DFT results

| compound | symmetry | case | theory | remark | net reaction energy per atom removed [eV] |
|---|---|---|---|---|---|
| amorphous HfOF2 | - | reaction Hf* + 4 F* + 2 C2H6(g) → Hf vacancy + HfF2(C2H5)2(g) + 2 HF(g) at a top Hf atom (originally bonded to 6 F), 1.39 nm² cell | r2SCAN+rVV10 | this method missed its lab check on which materials etch; one site of one small amorphous model | 7.81 |
| CuCl (bulk) | F-43m | etch reaction CuCl(s) + Hhfac(g) → Cu(hfac)(g) + HCl(g) | rev-vdW-DF2//r2SCAN+rVV10 | only r2SCAN+rVV10 has a lab check's verdict | 2.18 |
| clean (-111) facet of m-ZrO2 | - | reaction Zr* + 4 CH3COOH(g) → Zr vacancy holding 4 H + Zr(CH3COO)4(g) at a top Zr atom (originally bonded to 6 O), 1.33 nm² cell | HSE06-D3(BJ)//r2SCAN+rVV10 | r2SCAN+rVV10 missed its lab check on which materials etch | -1.54 |
| HfF4 (bulk) | C2/c | etch reaction HfF4(s) + 4 CH3COOH(g) → Hf(CH3COO)4(g) + 4 HF(g) | RPBE//r2SCAN+rVV10 | only r2SCAN+rVV10 has a lab check's verdict | 1.89 |
| NiF2 (bulk) | P42/mnm | etch reaction NiF2(s) + H2(g) → NiHF(g) + HF(g) | r2SCAN+rVV10 | a structure isn't fully relaxed | 4.54 |
| (-111) HfF4 | - | reaction Hf* + 4 F* + Hacac(g) → Hf vacancy + HfF3(acac)(g) + HF(g) at a top Hf atom (originally bonded to 6 F), 1.78 nm² cell | rev-vdW-DF2//r2SCAN+rVV10 | r2SCAN+rVV10 missed its lab check on which materials etch | 2.17 |
| LaF3 (bulk) | P-3c1 | etch reaction LaF3(s) + 3 NH3(g) → La(NH2)3(g) + 3 HF(g) | rev-vdW-DF2//r2SCAN+rVV10 | only r2SCAN+rVV10 has a lab check's verdict | 8.60 |
| MgF2(110) | - | reaction Mg* + 2 F* + Zn(C2H5)2(g) → Mg vacancy + MgF(C2H5)(g) + ZnF(C2H5)(g) at a top Mg atom (originally bonded to 5 F), 1.58 nm² cell | RPBE//r2SCAN+rVV10 | r2SCAN+rVV10 missed its lab check on which materials etch | 5.17 |
| Al2O3 (bulk) | R-3c | etch reaction 1/2 Al2O3(s) + 3 HCl(g) + DME(g) → AlCl3(DME)(g) + 1.5 H2O(g) (DME = 1,2-dimethoxyethane) | RPBE//r2SCAN+rVV10 | only r2SCAN+rVV10 has a lab check's verdict | -0.30 |
| CrF3 (bulk) | R-3c | etch reaction CrF3(s) + 2 HNMe2(g) → CrF(NMe2)2(g) + 2 HF(g) | r2SCAN+rVV10 | - | 4.64 |
| bulk Ni | Fm-3m | etch reaction Ni(s) + 2 HCl(g) + 2 pyridine(g) → NiCl2(py)2(g) + H2(g) (py = pyridine) | r2SCAN+rVV10 | a structure isn't fully relaxed; another spin state is close in energy | -1.64 |
| ZrF4 (bulk) | C2/c | etch reaction ZrF4(s) + 2 Htfac(g) → ZrF2(tfac)2(g) + 2 HF(g) (tfac = trifluoroacetylacetonate) | r2SCAN+rVV10 | - | 2.18 |
| fluorinated (111) facet of bixbyite Y2O3 carrying 3.1 F per square nanometre | - | reaction Y* + 3 F* + 3 Ga(NMe2)3(g) → Y vacancy + Y(NMe2)3(g) + 3 GaF(NMe2)2(g) at a top Y atom (originally bonded to 3 O and 3 F), 1.94 nm² cell | RPBE//r2SCAN+rVV10 | r2SCAN+rVV10 missed its lab check on which materials etch | 7.95 |
| bulk Ga2O3 | C2/m | etch reaction 1/2 Ga2O3(s) + 3 CH3SH(g) → Ga(SCH3)3(g) + 1.5 H2O(g) | RPBE//r2SCAN+rVV10 | only r2SCAN+rVV10 has a lab check's verdict | -0.24 |
| PbF2 (bulk) | Fm-3m | etch reaction PbF2(s) + 2 HNMe2(g) → Pb(NMe2)2(g) + 2 HF(g) | rev-vdW-DF2//r2SCAN+rVV10 | only r2SCAN+rVV10 has a lab check's verdict | 3.94 |
| (110) CoF2 | - | reaction Co* + 2 F* + 2 Sn(acac)2(g) → Co vacancy + Co(acac)2(g) + 2 SnF(acac)(g) at a top Co atom (originally bonded to 5 F), 1.25 nm² cell | RPBE//r2SCAN+rVV10 | r2SCAN+rVV10 missed its lab check on which materials etch; another spin state is close in energy; its electronic state is in doubt | -0.23 |
| CoCl2(10-14) with one added CoCl2 unit | - | reaction Co* + 2 Cl* + 2 THF(g) → CoCl2(THF)2(g) at the added Co atom (originally bonded to 4 Cl), 1.49 nm² cell | RPBE//r2SCAN+rVV10 | not checked against measurements; its electronic state is in doubt | -0.52 |
| α-AlF3(01-12) at its sixfold site | - | reaction Al* + 3 F* + NMe3(g) → Al vacancy + AlF3(NMe3)(g) at a top Al atom (originally bonded to 6 F), 1.92 nm² cell | r2SCAN+rVV10 | not checked against measurements | 3.63 |
| LaCl3(10-10) | - | reaction La* + 3 Cl* + H2O(g) → La vacancy + LaCl2(OH)(g) + HCl(g) at a top La atom (originally bonded to 8 Cl), 1.96 nm² cell | ωB97M-V//r2SCAN+rVV10 | r2SCAN+rVV10 missed its lab check on which materials etch | 5.93 |
| YF3 (bulk) | Pnma | etch reaction YF3(s) + 3 H(Me2amd)(g) → Y(Me2amd)3(g) + 3 HF(g) (Me2amd = N,N'-dimethylacetamidinate) | ωB97M-V//r2SCAN+rVV10 | only r2SCAN+rVV10 has a lab check's verdict | 5.78 |
| (111) SrF2 | - | reaction Sr* + 2 F* + 2 HI(g) → Sr vacancy + SrI2(g) + 2 HF(g) at a top Sr atom (originally bonded to 7 F), 1.29 nm² cell | HSE06-D3(BJ)//r2SCAN+rVV10 | r2SCAN+rVV10 missed its lab check on which materials etch | 5.66 |
| ScF3(100) at its fivefold site | - | reaction Sc* + 3 F* + Hacnac(g) → Sc vacancy + ScF2(acnac)(g) + HF(g) (acnac = 4-iminopent-2-en-2-olate) at a top Sc atom (originally bonded to 5 F), 1.62 nm² cell | r2SCAN+rVV10 | this method missed its lab check on which materials etch; includes a rearrangement of the surface; the vacancy's form may be peculiar to r2SCAN+rVV10 | 4.81 |
| SnF4(001) | - | reaction Sn* + 4 F* + Zn(C2H5)2(g) → Sn vacancy + SnF3(C2H5)(g) + ZnF(C2H5)(g) at a top Sn atom (originally bonded to 6 F), 1.65 nm² cell | rev-vdW-DF2//r2SCAN+rVV10 | r2SCAN+rVV10 missed its lab check on which materials etch | 2.20 |
| bulk ZnF2 | P42/mnm | etch reaction ZnF2(s) + 2 CH3CN(g) → ZnF2(CH3CN)2(g) | ωB97M-V//r2SCAN+rVV10 | only r2SCAN+rVV10 has a lab check's verdict | 1.61 |
| NiCl2 (bulk) | R-3m | etch reaction NiCl2(s) + 2 CH3COOH(g) → Ni(CH3COO)2(g) + 2 HCl(g) | HSE06-D3(BJ)//r2SCAN+rVV10 | only r2SCAN+rVV10 has a lab check's verdict; a structure isn't fully relaxed; another spin state is close in energy | 2.97 |
| (110) CuBr | - | reaction Cu* + Br* + 2 NH3(g) → Cu vacancy + CuBr(NH3)2(g) at a top Cu atom (originally bonded to 3 Br), 1.78 nm² cell | HSE06-D3(BJ)//r2SCAN+rVV10 | not checked against measurements; the whole slab distorted, so it may not be the real surface | 1.04 |
| bulk La2O3 | P-3m1 | etch reaction 1/2 La2O3(s) + 3 HCl(g) + NH3(g) → LaCl3(NH3)(g) + 1.5 H2O(g) | RPBE//r2SCAN+rVV10 | only r2SCAN+rVV10 has a lab check's verdict; the last uptake includes an O atom's return to its site | -1.57 |
| fluorinated rutile SnO2(110) (9.3 F/nm²) | - | reaction Sn* + 4 F* + 3 HCOOH(g) → Sn vacancy + SnF(HCOO)3(g) + 3 HF(g) at a top Sn atom (originally bonded to 5 O and 1 F), 1.29 nm² cell | rev-vdW-DF2//r2SCAN+rVV10 | r2SCAN+rVV10 missed its lab check on which materials etch; sensitive to the slab's thickness | 4.24 |
| (10-14) FeCl2 | - | reaction Fe* + 2 Cl* + TMEDA(g) → Fe vacancy + FeCl2(TMEDA)(g) (TMEDA = tetramethylethylenediamine) at a top Fe atom (originally bonded to 5 Cl), 1.50 nm² cell | RPBE//r2SCAN+rVV10 | not checked against measurements; includes a rearrangement of the surface; its electronic state is in doubt; the vacancy's form may be peculiar to r2SCAN+rVV10 | -1.13 |
| GaF3(01-12) (5-fold-coordinated site) | - | reaction Ga* + 3 F* + 2 CH3CN(g) → Ga vacancy + GaF3(CH3CN)2(g) at a top Ga atom (originally bonded to 5 F), 2.01 nm² cell | ωB97M-V//r2SCAN+rVV10 | not checked against measurements | 2.94 |
| bulk CaF2 | Fm-3m | etch reaction CaF2(s) + 2 HNMe2(g) → Ca(NMe2)2(g) + 2 HF(g) | RPBE//r2SCAN+rVV10 | only r2SCAN+rVV10 has a lab check's verdict | 6.55 |
| chlorinated m-HfO2(-111), Cl areal density 9.2 × 10¹⁴ cm⁻² | - | reaction Hf* + 4 Cl* + NH3(g) → Hf vacancy + HfCl3(NH2)(g) + HCl(g) at a top Hf atom (originally bonded to 4 O and 3 Cl), 1.31 nm² cell | ωB97M-V//r2SCAN+rVV10 | r2SCAN+rVV10 missed its lab check on which materials etch; includes the strain of a crowded layer; may include a rearrangement of the surface | 2.64 |